Relaxed structures from a DFT study of these cases:
- tetrakis(dimethylamido)hafnium adsorbed on a full inhibitor layer of (dimethylamino)trimethylsilane (bound by SiMe3(NMe2) → SiC5H14N* + ½ H2; 1.9 per nm²) on bare cubic TaN(100), distorted
- the reaction Hf(NMe2)4 → Hf(NMe2)3* + NMe2* (Hf(NMe2)4 = tetrakis(dimethylamido)hafnium) at a full inhibitor layer of (dimethylamino)trimethylsilane (bound by SiMe3(NMe2) → SiC5H14N* + ½ H2; 1.9 per nm²) on bare cubic TaN(100), distorted
- the reaction Hf(NMe2)4 → C8H23HfN4* + H* (by C-H scission, on the surface's metal atoms; Hf(NMe2)4 = tetrakis(dimethylamido)hafnium) at a full inhibitor layer of (dimethylamino)trimethylsilane (bound by SiMe3(NMe2) → SiC5H14N* + ½ H2; 1.9 per nm²) on bare cubic TaN(100), distorted
- the reaction [C5H14NSi]* + Hf(NMe2)4 → NMe2* + [C5H14NSi]Hf(NMe2)3* (Hf(NMe2)4 = tetrakis(dimethylamido)hafnium) at a full inhibitor layer of (dimethylamino)trimethylsilane (bound by SiMe3(NMe2) → SiC5H14N* + ½ H2; 1.9 per nm²) on bare cubic TaN(100), distorted
- tetrakis(dimethylamido)hafnium adsorbed on a full inhibitor layer of (dimethylamino)trimethylsilane (bound by SiMe3(NMe2) → SiC5H14N* + ½ H2; 1.9 per nm²), less one molecule per cell, on bare cubic TaN(100), distorted
- the reaction Hf(NMe2)4 → C8H23HfN4* + H* (by C-H scission, on the surface's metal atoms; Hf(NMe2)4 = tetrakis(dimethylamido)hafnium) at a full inhibitor layer of (dimethylamino)trimethylsilane (bound by SiMe3(NMe2) → SiC5H14N* + ½ H2; 1.9 per nm²), less one molecule per cell, on bare cubic TaN(100), distorted

They can include metastable forms and reference structures, such as a clean host or a free molecule. Learned potentials proposed many of the starting structures, and made any amorphous part.

A slab (C18H52HfN54Si2Ta48), relaxed in r2SCAN+rVV10 with the first 32 atoms held:
175
Lattice="12.4087 0 0 0 12.4087 0 0 0 27.5" pbc="T T F"
N 0 0 6
N 3.102 0 6
N 6.204 0 6
N 9.306 0 6
Ta 1.551 1.551 6
Ta 4.653 1.551 6
Ta 7.755 1.551 6
Ta 10.858 1.551 6
N 0 3.102 6
N 3.102 3.102 6
N 6.204 3.102 6
N 9.306 3.102 6
Ta 1.551 4.653 6
Ta 4.653 4.653 6
Ta 7.755 4.653 6
Ta 10.858 4.653 6
N 0 6.204 6
N 3.102 6.204 6
N 6.204 6.204 6
N 9.306 6.204 6
Ta 1.551 7.755 6
Ta 4.653 7.755 6
Ta 7.755 7.755 6
Ta 10.858 7.755 6
N 0 9.306 6
N 3.102 9.306 6
N 6.204 9.306 6
N 9.306 9.306 6
Ta 1.551 10.858 6
Ta 4.653 10.858 6
Ta 7.755 10.858 6
Ta 10.858 10.858 6
N 4.62 1.347 8.074
N 10.853 1.381 8.142
Ta 9.438 3.061 8.113
N 1.587 4.51 8.12
N 7.747 4.46 8.139
N 4.578 4.837 8.102
N 10.817 4.804 8.119
Ta 9.115 6.207 8.095
Ta 2.872 6.259 8.139
N 4.613 7.588 8.083
N 10.782 7.599 8.114
N 7.729 7.93 8.127
N 1.527 7.966 8.058
N 1.519 10.652 8.077
N 4.599 11.039 8.09
N 10.877 11.016 8.074
Ta 2.882 12.377 8.13
Ta 9.131 12.385 8.082
Ta 0.124 0.027 8.209
N 1.588 1.722 8.153
N 7.725 1.667 8.165
Ta 3.272 3.1 8.173
Ta 6.067 3.066 8.248
Ta 12.318 3.087 8.235
Ta 0.113 6.243 8.204
Ta 6.279 6.184 8.206
Ta 3.263 9.314 8.169
Ta 9.401 9.347 8.166
N 7.733 10.698 8.2
Ta 6.334 12.353 8.178
Ta 6.036 9.341 8.256
Ta 12.256 9.253 8.309
Ta 4.637 1.663 10.172
Ta 10.973 4.509 10.22
Ta 4.751 4.713 10.221
Ta 7.602 4.739 10.241
Ta 4.749 7.64 10.192
Ta 7.598 7.615 10.223
Ta 10.886 10.76 10.172
Ta 1.445 10.949 10.17
N 9.411 12.391 10.212
N 3.002 0.051 10.33
Ta 1.384 1.684 10.279
N 9.292 3.13 10.266
Ta 1.414 4.519 10.27
N 3.068 6.165 10.332
N 9.269 6.183 10.308
Ta 10.939 7.791 10.324
N 3.079 9.275 10.341
Ta 4.7 10.719 10.285
N 5.963 0.015 10.388
Ta 10.96 1.634 10.369
N 3.107 3.132 10.449
Ta 1.447 7.795 10.366
N 9.271 9.294 10.374
Ta 7.806 1.395 10.516
N 12.369 6.155 10.468
N 6.256 9.266 10.492
N 12.375 0.007 10.554
N 6.25 3.059 10.588
N 0.026 9.376 10.633
Ta 7.678 11.007 10.551
N 6.164 6.177 10.939
N 12.348 3.201 11.329
H 7.715 0.08 11.756
H 1.483 5.157 12.418
H 3.943 8.436 12.402
H 9.996 11.764 12.385
N 10.328 1.466 12.476
C 8.874 1.825 12.51
H 9.943 5.607 12.476
H 8.786 2.913 12.571
C 1.513 7.85 12.587
H 2.491 10.572 12.625
H 2.938 4.104 12.68
N 10.898 7.492 12.697
N 4.609 10.44 12.673
H 5.596 1.15 12.757
H 11.712 5.548 12.807
H 8.801 7.671 12.847
H 2.006 8.807 12.768
C 7.513 10.605 12.751
H 5.643 8.6 12.932
H 7.541 9.521 12.905
H 3.33 12.091 12.916
C 10.501 0.121 13.005
C 10.772 6.057 13.035
H 2.181 7.098 13.002
C 4.636 9 13.035
H 9.681 9.198 12.995
C 3.344 11.029 13.141
H 11.553 12.281 13.057
C 2.103 4.633 13.172
H 12.215 10.453 13.153
C 9.7 8.147 13.261
H 8.359 11.023 13.308
H 8.448 1.408 13.431
Hf 11.865 2.841 13.542
H 1.921 1.251 13.626
Si 0.003 8.041 13.59
Si 5.997 11.206 13.587
C 5.683 0.635 13.717
H 2.556 5.458 13.741
H 1.189 12.077 13.935
H 10.072 0.033 14.012
N 1.305 3.784 14.006
H 8.677 4.052 13.99
C 12.156 9.823 14.041
H 10.569 5.923 14.095
H 4.296 8.848 14.065
H 3.199 10.872 14.217
H 4.778 0.827 14.3
H 6.513 1.104 14.252
C 1.365 0.661 14.365
H 9.657 8.036 14.353
H 11.22 10.038 14.559
N 0.136 1.323 14.711
H 0.564 10.113 14.707
N 10.538 3.64 14.916
H 3.092 3.142 14.954
C 9.146 4.035 14.971
H 0.333 6.03 15.059
H 2.023 0.526 15.241
C 2.095 3.542 15.204
C 0.11 7.091 15.202
H 9.037 5.043 15.406
C 5.909 10.59 15.363
H 6.173 9.535 15.461
H 8.559 3.356 15.609
H 11.728 12.047 15.701
H 2.266 4.475 15.766
H 11.623 7.174 15.824
H 0.937 7.531 15.769
H 4.935 10.746 15.836
C 11.907 0.711 15.853
H 1.607 2.828 15.864
H 6.639 11.161 15.945
H 10.947 1.186 16.057
C 11.115 3.885 16.232
H 12.164 3.595 16.277
H 11.05 4.947 16.509
H 0.127 0.806 16.755
H 10.578 3.318 17.008

A slab (C18H52HfN54Si2Ta48), relaxed in r2SCAN+rVV10 with the first 32 atoms held:
175
Lattice="12.4087 0 0 0 12.4087 0 0 0 27.5" pbc="T T F"
N 0 0 6
N 3.102 0 6
N 6.204 0 6
N 9.306 0 6
Ta 1.551 1.551 6
Ta 4.653 1.551 6
Ta 7.755 1.551 6
Ta 10.858 1.551 6
N 0 3.102 6
N 3.102 3.102 6
N 6.204 3.102 6
N 9.306 3.102 6
Ta 1.551 4.653 6
Ta 4.653 4.653 6
Ta 7.755 4.653 6
Ta 10.858 4.653 6
N 0 6.204 6
N 3.102 6.204 6
N 6.204 6.204 6
N 9.306 6.204 6
Ta 1.551 7.755 6
Ta 4.653 7.755 6
Ta 7.755 7.755 6
Ta 10.858 7.755 6
N 0 9.306 6
N 3.102 9.306 6
N 6.204 9.306 6
N 9.306 9.306 6
Ta 1.551 10.858 6
Ta 4.653 10.858 6
Ta 7.755 10.858 6
Ta 10.858 10.858 6
N 4.646 1.333 8.081
N 10.859 1.379 8.123
N 1.628 1.688 8.138
Ta 9.432 3.046 8.126
N 1.604 4.49 8.118
N 7.757 4.478 8.132
N 4.587 4.849 8.087
N 10.831 4.779 8.128
Ta 9.138 6.21 8.099
Ta 2.871 6.254 8.14
N 4.596 7.616 8.095
N 10.82 7.567 8.119
N 7.747 7.926 8.125
N 1.54 7.966 8.063
N 1.484 10.655 8.071
N 7.756 10.67 8.072
N 10.86 11.017 8.084
N 4.673 11.051 8.074
Ta 2.931 12.336 8.147
Ta 9.118 12.4 8.123
Ta 0.133 0.023 8.225
N 7.736 1.688 8.176
Ta 3.308 3.094 8.158
Ta 6.058 3.086 8.189
Ta 12.341 3.072 8.239
Ta 0.133 6.23 8.223
Ta 6.283 6.203 8.209
Ta 9.446 9.303 8.157
Ta 3.252 9.354 8.184
Ta 6.388 12.383 8.196
Ta 6.047 9.339 8.263
Ta 12.248 9.254 8.309
Ta 4.717 1.608 10.167
Ta 11 4.509 10.238
Ta 4.767 4.756 10.194
Ta 7.619 4.754 10.228
Ta 7.639 7.607 10.224
Ta 4.79 7.666 10.203
Ta 10.934 10.77 10.187
Ta 1.522 10.943 10.174
Ta 1.397 1.657 10.278
N 9.285 3.13 10.334
Ta 1.424 4.499 10.26
N 3.095 6.168 10.328
N 9.304 6.177 10.32
Ta 10.956 7.814 10.334
Ta 4.723 10.775 10.29
N 9.327 12.407 10.261
N 3.06 0.061 10.374
N 6.157 0.066 10.414
Ta 10.949 1.622 10.367
N 3.143 3.107 10.374
Ta 1.477 7.734 10.394
N 3.11 9.252 10.361
N 9.292 9.284 10.353
Ta 7.646 10.928 10.382
N 6.257 3.106 10.455
N 12.367 6.14 10.492
N 6.276 9.24 10.499
N 12.401 12.404 10.538
N 0.093 9.362 10.605
Ta 7.799 1.532 10.782
N 6.194 6.188 10.945
N 12.378 3.179 11.329
H 6.887 1.57 12.247
H 2.16 4.783 12.257
H 10.392 11.638 12.329
H 4.175 8.373 12.411
N 10.495 1.368 12.495
H 9.943 5.864 12.529
C 9.03 1.623 12.62
C 1.502 7.524 12.628
C 7.525 10.975 12.621
N 10.946 7.717 12.708
H 2.565 10.161 12.703
N 4.649 10.43 12.665
H 8.871 2.682 12.829
H 2.739 3.194 12.803
H 11.686 5.746 12.947
H 1.574 6.467 12.89
H 8.864 8.033 12.871
H 5.874 8.701 12.869
H 7.739 9.942 12.927
H 3.09 11.849 12.892
C 10.8 0.044 12.983
H 4.797 1.113 12.963
C 4.842 9.005 13.018
H 9.834 9.504 12.959
H 0.345 10.604 12.962
C 10.758 6.301 13.108
H 2.395 7.987 13.06
H 8.327 11.575 13.057
H 11.869 12.317 13.061
C 2.325 4.145 13.159
C 3.312 10.817 13.157
C 9.796 8.461 13.259
H 8.657 1.093 13.503
H 8.766 4.404 13.472
Si 5.974 11.35 13.538
Hf 11.806 2.929 13.564
Si 0.09 8.191 13.571
H 3.139 4.692 13.658
C 5.263 0.65 13.839
C 0.134 10.022 13.856
N 1.154 4.047 13.974
H 10.34 12.272 13.961
H 4.558 8.818 14.059
H 6.033 1.338 14.191
H 10.507 6.231 14.165
H 3.239 10.702 14.247
H 2.116 1.643 14.265
H 11.612 10.382 14.296
H 9.764 8.393 14.354
C 8.982 4.252 14.531
H 4.499 0.566 14.619
H 0.922 10.219 14.588
H 1.569 0.024 14.727
N 10.323 3.748 14.77
N 0.115 1.544 14.902
H 8.221 3.564 14.929
C 1.486 1.094 14.968
H 8.826 5.224 15.027
C 12.364 7.518 15.323
H 6.549 9.647 15.306
C 6.096 10.639 15.279
C 1.503 4.357 15.352
H 1.983 5.344 15.423
H 12.339 6.432 15.378
H 11.778 12.153 15.745
H 10.67 1.127 15.81
H 2.201 3.624 15.784
H 5.138 10.594 15.805
C 11.721 0.835 15.876
H 0.844 7.852 15.868
H 11.497 7.912 15.861
H 6.743 11.304 15.86
H 1.909 1.225 15.977
H 0.623 4.384 15.991
C 10.548 3.822 16.209
H 11.473 3.33 16.5
H 10.586 4.866 16.56
H 9.728 3.33 16.755
H 12.066 1.048 16.9

A slab (C10H28N50Si2Ta48), relaxed in r2SCAN+rVV10 with the first 32 atoms held:
138
Lattice="12.4087 0 0 0 12.4087 0 0 0 22.5" pbc="T T F"
N 0 0 6
N 3.102 0 6
N 6.204 0 6
N 9.306 0 6
Ta 1.551 1.551 6
Ta 4.653 1.551 6
Ta 7.755 1.551 6
Ta 10.858 1.551 6
N 0 3.102 6
N 3.102 3.102 6
N 6.204 3.102 6
N 9.306 3.102 6
Ta 1.551 4.653 6
Ta 4.653 4.653 6
Ta 7.755 4.653 6
Ta 10.858 4.653 6
N 0 6.204 6
N 3.102 6.204 6
N 6.204 6.204 6
N 9.306 6.204 6
Ta 1.551 7.755 6
Ta 4.653 7.755 6
Ta 7.755 7.755 6
Ta 10.858 7.755 6
N 0 9.306 6
N 3.102 9.306 6
N 6.204 9.306 6
N 9.306 9.306 6
Ta 1.551 10.858 6
Ta 4.653 10.858 6
Ta 7.755 10.858 6
Ta 10.858 10.858 6
N 4.645 1.327 8.085
N 1.618 1.713 8.114
N 7.783 1.679 8.112
Ta 3.305 3.078 8.149
Ta 9.468 3.086 8.114
N 1.592 4.48 8.104
N 4.59 4.821 8.114
N 10.854 4.815 8.112
Ta 9.138 6.179 8.102
N 4.591 7.567 8.091
N 10.802 7.599 8.128
N 7.764 7.908 8.118
N 1.548 7.957 8.058
N 1.53 10.65 8.09
N 7.707 10.666 8.087
N 4.649 11.034 8.094
N 10.899 11.016 8.102
Ta 9.166 12.336 8.13
Ta 2.918 12.367 8.141
Ta 0.15 0.006 8.204
N 10.835 1.355 8.159
Ta 6.069 3.078 8.214
Ta 12.331 3.074 8.215
N 7.763 4.447 8.159
Ta 0.131 6.242 8.218
Ta 2.867 6.233 8.16
Ta 6.279 6.175 8.209
Ta 3.275 9.312 8.167
Ta 6.038 9.31 8.238
Ta 9.421 9.352 8.154
Ta 12.28 9.252 8.319
Ta 6.338 12.344 8.308
Ta 7.683 1.447 10.2
Ta 1.417 1.619 10.232
Ta 4.694 1.617 10.181
Ta 1.429 4.521 10.219
Ta 10.965 4.489 10.206
Ta 4.762 4.726 10.229
Ta 4.772 7.639 10.199
Ta 7.619 7.593 10.221
Ta 10.903 10.758 10.198
Ta 1.46 10.917 10.182
Ta 10.982 1.625 10.254
Ta 7.609 4.728 10.251
N 9.287 6.164 10.323
Ta 10.957 7.792 10.338
Ta 4.744 10.798 10.316
N 3.057 0.016 10.36
N 9.342 0.008 10.357
N 3.122 3.111 10.418
N 9.304 3.072 10.366
N 3.084 6.154 10.358
Ta 1.478 7.756 10.388
N 3.114 9.27 10.351
N 9.284 9.265 10.355
Ta 7.665 10.939 10.415
N 12.365 6.123 10.483
N 6.263 9.243 10.5
N 6.084 0.05 10.581
N 6.243 3.088 10.59
N 0.055 9.355 10.637
N 12.369 12.406 10.601
N 12.406 3.086 10.963
N 6.186 6.178 10.956
H 4.205 8.548 12.547
H 9.9 5.704 12.576
C 1.487 7.575 12.623
N 10.903 7.564 12.735
N 4.695 10.607 12.691
C 7.629 11.076 12.657
H 4.727 1.186 12.776
H 2.599 10.385 12.759
H 11.651 5.578 12.901
H 1.664 6.521 12.883
H 8.81 7.848 12.856
H 5.91 8.879 12.94
H 12.173 10.618 12.911
H 3.159 12.06 12.908
H 2.346 8.117 13.036
H 9.764 9.33 12.979
H 8.418 11.769 12.987
H 6.396 1.62 13.126
C 10.741 6.137 13.123
C 4.884 9.197 13.113
H 7.901 10.1 13.074
C 3.37 11.032 13.194
C 9.729 8.284 13.269
C 5.572 0.978 13.446
Si 6.058 11.569 13.469
Si 0.026 8.168 13.557
C 12.282 10.018 13.816
H 10.53 6.051 14.193
H 4.636 9.07 14.172
H 0.777 10.365 14.327
H 3.31 10.932 14.285
H 5.263 1.307 14.443
H 9.674 8.205 14.363
H 11.444 10.247 14.479
H 0.203 6.404 15.344
C 0.007 7.476 15.309
C 6.065 11.092 15.29
H 6.41 10.071 15.462
H 5.1 11.218 15.788
H 6.771 11.757 15.796
H 11.491 7.675 15.857
H 0.815 7.968 15.86

A slab (C18H52HfN54Si2Ta48), relaxed in r2SCAN+rVV10 with the first 32 atoms held:
175
Lattice="12.4087 0 0 0 12.4087 0 0 0 27.5" pbc="T T F"
N 0 0 6
N 3.102 0 6
N 6.204 0 6
N 9.306 0 6
Ta 1.551 1.551 6
Ta 4.653 1.551 6
Ta 7.755 1.551 6
Ta 10.858 1.551 6
N 0 3.102 6
N 3.102 3.102 6
N 6.204 3.102 6
N 9.306 3.102 6
Ta 1.551 4.653 6
Ta 4.653 4.653 6
Ta 7.755 4.653 6
Ta 10.858 4.653 6
N 0 6.204 6
N 3.102 6.204 6
N 6.204 6.204 6
N 9.306 6.204 6
Ta 1.551 7.755 6
Ta 4.653 7.755 6
Ta 7.755 7.755 6
Ta 10.858 7.755 6
N 0 9.306 6
N 3.102 9.306 6
N 6.204 9.306 6
N 9.306 9.306 6
Ta 1.551 10.858 6
Ta 4.653 10.858 6
Ta 7.755 10.858 6
Ta 10.858 10.858 6
N 7.602 1.646 8.043
N 4.648 4.866 8.047
Ta 9.22 0.14 8.13
N 4.649 1.347 8.108
N 10.987 1.416 8.119
Ta 9.36 2.938 8.148
N 1.623 4.481 8.124
N 7.776 4.483 8.138
N 10.807 4.707 8.117
Ta 9.173 6.244 8.104
N 4.652 7.591 8.086
N 10.87 7.566 8.129
N 1.573 7.931 8.08
N 7.731 7.94 8.106
Ta 3.31 9.328 8.137
Ta 9.443 9.282 8.133
N 1.551 10.625 8.075
N 7.797 10.799 8.09
N 10.857 11.005 8.084
N 4.656 11.056 8.1
Ta 2.919 12.365 8.14
N 1.624 1.695 8.155
Ta 3.332 3.116 8.157
Ta 6.03 3.11 8.235
Ta 0.167 6.195 8.207
Ta 2.904 6.212 8.156
Ta 6.064 9.363 8.224
Ta 0.181 12.4 8.219
Ta 12.384 3.078 8.272
Ta 6.302 6.187 8.277
Ta 12.306 9.238 8.32
Ta 6.303 12.37 8.42
Ta 4.751 1.586 10.217
Ta 10.991 4.494 10.23
Ta 7.658 4.755 10.23
Ta 7.707 7.631 10.203
Ta 4.775 7.743 10.18
Ta 10.937 10.77 10.178
Ta 1.509 10.927 10.171
N 3.077 0.045 10.348
Ta 1.398 1.68 10.3
Ta 1.422 4.527 10.301
N 3.094 6.19 10.323
N 9.333 6.189 10.324
Ta 10.983 7.835 10.346
N 3.146 9.319 10.303
Ta 4.784 10.893 10.333
N 9.391 12.322 10.261
Ta 7.87 1.499 10.398
Ta 10.944 1.618 10.371
N 3.133 3.085 10.375
N 9.305 3.174 10.353
Ta 4.736 4.71 10.376
Ta 1.478 7.78 10.371
N 9.305 9.289 10.351
N 12.406 0.001 10.547
N 6.304 3.095 10.522
N 12.375 6.167 10.469
N 6.28 9.275 10.479
Ta 7.659 10.933 10.455
N 0.089 9.392 10.637
N 6.2 0.113 10.692
N 6.202 6.252 10.734
N 12.331 3.155 11.335
H 4.708 4.576 12.163
H 1.342 5.256 12.357
H 4.062 8.614 12.434
H 10.277 11.645 12.355
N 10.278 1.38 12.452
C 8.77 1.537 12.474
H 2.565 3.891 12.487
H 9.966 5.814 12.523
C 1.605 7.862 12.588
N 10.978 7.665 12.714
H 2.145 8.802 12.727
N 4.684 10.635 12.696
H 2.561 10.681 12.715
C 7.584 10.817 12.683
H 5.779 1.459 12.859
H 8.53 2.527 12.857
H 11.72 5.691 12.889
H 8.892 7.933 12.888
H 7.649 9.751 12.932
H 3.337 12.246 12.944
C 10.65 0.082 12.983
C 1.92 4.592 13.038
H 2.246 7.09 13.012
H 5.757 8.816 12.953
H 9.831 9.426 12.996
H 11.727 12.392 13.044
C 10.799 6.242 13.085
C 4.743 9.196 13.064
H 0.128 10.595 13.139
H 8.467 11.27 13.135
H 8.377 0.828 13.203
C 3.408 11.19 13.19
C 9.815 8.378 13.28
H 8.578 4.276 13.396
Hf 11.691 2.889 13.52
H 2.623 5.288 13.508
Si 0.111 8.163 13.592
Si 6.097 11.432 13.563
C 5.754 0.854 13.766
H 1.846 1.434 13.969
N 1.049 3.952 13.989
C 12.389 9.965 14.016
H 10.222 12.323 13.979
H 10.579 6.147 14.146
H 4.415 9.042 14.097
H 4.793 1.007 14.267
H 3.307 11.054 14.274
H 6.518 1.269 14.431
H 9.788 8.292 14.374
H 1.198 12.26 14.435
C 8.855 4.244 14.453
H 11.457 10.258 14.502
C 1.26 0.907 14.73
N 10.214 3.789 14.652
H 0.791 10.179 14.719
H 8.715 5.265 14.845
N 12.362 1.503 14.863
H 8.125 3.603 14.969
H 2.744 3.377 15.137
H 0.274 6.18 15.116
C 0.149 7.258 15.233
C 1.77 3.88 15.252
C 6.06 10.796 15.337
H 6.314 9.738 15.419
H 1.83 0.946 15.674
H 1.983 4.881 15.655
H 1.015 7.639 15.783
H 5.107 10.962 15.847
H 11.676 7.44 15.853
H 6.818 11.352 15.898
H 11.55 12.237 15.877
C 11.625 0.923 15.961
H 10.611 1.326 16.002
H 1.202 3.326 15.997
C 10.605 4.101 16.019
H 11.619 3.765 16.236
H 10.564 5.184 16.217
H 9.932 3.617 16.744
H 12.115 1.134 16.926

A slab (C18H52HfN54Si2Ta48), relaxed in r2SCAN+rVV10 with the first 32 atoms held:
175
Lattice="12.4087 0 0 0 12.4087 0 0 0 27.5" pbc="T T F"
N 0 0 6
N 3.102 0 6
N 6.204 0 6
N 9.306 0 6
Ta 1.551 1.551 6
Ta 4.653 1.551 6
Ta 7.755 1.551 6
Ta 10.858 1.551 6
N 0 3.102 6
N 3.102 3.102 6
N 6.204 3.102 6
N 9.306 3.102 6
Ta 1.551 4.653 6
Ta 4.653 4.653 6
Ta 7.755 4.653 6
Ta 10.858 4.653 6
N 0 6.204 6
N 3.102 6.204 6
N 6.204 6.204 6
N 9.306 6.204 6
Ta 1.551 7.755 6
Ta 4.653 7.755 6
Ta 7.755 7.755 6
Ta 10.858 7.755 6
N 0 9.306 6
N 3.102 9.306 6
N 6.204 9.306 6
N 9.306 9.306 6
Ta 1.551 10.858 6
Ta 4.653 10.858 6
Ta 7.755 10.858 6
Ta 10.858 10.858 6
N 7.617 1.655 8.043
N 4.648 4.859 8.049
Ta 9.211 0.12 8.131
N 4.651 1.339 8.106
N 10.978 1.397 8.126
N 1.625 1.687 8.147
Ta 9.375 2.944 8.143
N 1.619 4.479 8.121
N 7.776 4.472 8.136
N 10.809 4.712 8.115
Ta 9.166 6.23 8.104
N 4.65 7.583 8.088
N 10.857 7.558 8.131
N 1.576 7.929 8.086
N 7.741 7.937 8.107
Ta 3.304 9.324 8.142
Ta 9.451 9.287 8.131
N 1.544 10.62 8.073
N 7.797 10.781 8.091
N 10.863 11.004 8.085
N 4.67 11.054 8.09
Ta 2.928 12.354 8.148
Ta 3.332 3.108 8.153
Ta 6.031 3.101 8.245
Ta 0.162 6.199 8.21
Ta 2.903 6.211 8.153
Ta 6.066 9.354 8.227
Ta 0.18 12.395 8.228
Ta 12.372 3.068 8.264
Ta 6.306 6.181 8.272
Ta 12.302 9.23 8.319
Ta 6.321 12.368 8.408
Ta 4.757 1.586 10.221
Ta 10.994 4.494 10.232
Ta 7.66 4.748 10.227
Ta 7.713 7.624 10.2
Ta 4.778 7.747 10.178
Ta 10.947 10.764 10.178
Ta 1.528 10.924 10.17
Ta 1.399 1.66 10.291
N 9.309 3.168 10.345
Ta 1.42 4.506 10.278
N 3.101 6.185 10.312
N 9.331 6.182 10.333
Ta 10.985 7.835 10.348
N 3.14 9.291 10.328
N 9.308 9.284 10.345
Ta 4.766 10.862 10.32
N 9.392 12.314 10.268
N 3.081 0.042 10.366
Ta 7.872 1.497 10.388
Ta 10.947 1.616 10.371
N 3.129 3.083 10.365
Ta 4.733 4.697 10.372
Ta 1.477 7.748 10.401
N 6.309 3.091 10.528
N 12.377 6.149 10.484
N 6.292 9.27 10.48
Ta 7.655 10.931 10.455
N 0.108 9.375 10.621
N 12.406 12.398 10.556
N 6.189 0.094 10.66
N 6.2 6.242 10.721
N 12.326 3.159 11.33
H 4.693 4.566 12.159
H 2.047 4.831 12.293
H 10.32 11.683 12.351
N 10.26 1.418 12.458
C 8.754 1.579 12.475
H 4.179 8.513 12.468
H 10.053 5.895 12.552
C 1.528 7.619 12.641
H 4.601 1.073 12.742
H 2.462 3.157 12.749
N 10.982 7.785 12.717
H 2.572 10.32 12.71
N 4.66 10.571 12.676
C 7.535 10.905 12.687
H 8.524 2.589 12.809
H 8.89 8.042 12.87
H 5.882 8.839 12.888
H 9.817 9.541 12.949
H 0.311 10.75 12.89
H 3.102 11.999 12.92
C 10.636 0.127 12.998
H 11.789 5.841 12.996
H 1.659 6.58 12.951
H 2.413 8.14 13.019
H 7.627 9.865 13.023
H 11.712 0.061 13.114
H 6.251 1.609 13.091
H 8.649 4.445 13.138
C 10.844 6.368 13.135
C 4.855 9.151 13.055
H 8.394 11.417 13.12
H 8.359 0.915 13.248
C 2.125 4.115 13.162
C 3.326 10.965 13.172
C 9.809 8.5 13.257
C 5.461 0.933 13.416
Hf 11.595 2.967 13.537
Si 5.999 11.534 13.479
Si 0.112 8.318 13.56
H 2.981 4.546 13.693
C 0.13 10.161 13.787
N 0.938 4.067 13.95
H 10.162 12.35 13.968
H 4.593 8.988 14.106
C 8.775 4.401 14.224
H 10.574 6.305 14.189
H 11.606 10.5 14.24
H 3.253 10.832 14.258
H 5.119 1.265 14.401
H 9.777 8.438 14.352
H 1.877 1.755 14.464
H 0.919 10.384 14.509
H 7.952 3.793 14.629
N 10.068 3.868 14.607
H 8.632 5.427 14.6
H 1.297 0.129 14.863
N 12.251 1.659 14.981
C 1.205 1.195 15.119
C 1.234 4.467 15.318
H 1.756 5.433 15.346
C 5.972 11.094 15.309
C 12.382 7.751 15.35
H 12.301 6.677 15.488
H 6.281 10.066 15.506
H 10.352 1.278 15.805
H 1.873 3.737 15.838
H 5.005 11.265 15.791
H 6.693 11.746 15.812
H 11.444 12.289 15.817
C 11.395 0.975 15.926
H 0.323 4.576 15.905
H 0.885 8.075 15.862
H 11.544 8.229 15.867
C 10.198 4.031 16.049
H 1.569 1.305 16.153
H 10.242 5.096 16.335
H 11.091 3.539 16.43
H 9.331 3.597 16.569
H 11.694 1.202 16.962
